{"formula": "Ca2Au3InAl4", "sg": "P-4m2", "case": "neutral In interstitial, 30-atom cell", "xc": "BEEF-vdW", "density of states N(E) averaged over approximately EF ± 0.4 eV [states/eV per atom]": 0.372}
{"formula": "TiGaAl", "sg": "I41/amd", "case": "Nb replacing Ti, site fraction 1/8", "xc": "DFT-PBEsol", "density of states N(E) averaged over approximately EF ± 0.4 eV [states/eV per atom]": 0.461}